First-principles data

Calculations on heavily Cd-doped 4H-SiC (P6_3mc) with 2.78% substitution on the C sublattice (1.3×10²¹ cm⁻³) (ordered neutral h-site dopants, 4 Si neighbors, undoped-host lattice (r2SCAN), site sym. 3m, w/o SOC) with HSE06 on r2SCAN geometries (remark: not checked against measurements; another form is close in energy, and other methods may prefer it) yield a calculated mean energy of the second-lowest minority-spin in-gap impurity band relative to the VBM of 2.31 eV, a calculated second-lowest minority-spin in-gap impurity band bottom relative to the VBM of 2.01 eV, a calculated upper edge of the second-lowest minority-channel impurity band within the gap, above the valence-band edge of 3.17 eV, an electron occupancy of the next-to-lowest minority-spin impurity band in the gap of 75 %, a Cd share of the second-lowest minority-spin impurity band in the gap of 30 % and a contribution of the neighbors of Cd to the second-lowest minority-spin impurity band in the gap of 31 %.